First-principles data

According to r²SCAN+rVV10, the reaction O-Ta(NMe2)4* → O-TaH(NMe2)3* + MeN=CH2 (β-hydride elimination; following O-H* + Ta(NMe2)5 → O-Ta(NMe2)4* + HNMe2; the grafted Ta is bonded to one O of the surface) on (101)-oriented alpha-cristobalite SiO2 with a silanol number of 4.9 OH/nm2 (all single silanols) (cell area 1.63 nm²) (remark: the saddle may be that of another motion; so low a frequency is only rough) has a lower bound on the transition state's imaginary frequency of 176 cm-1.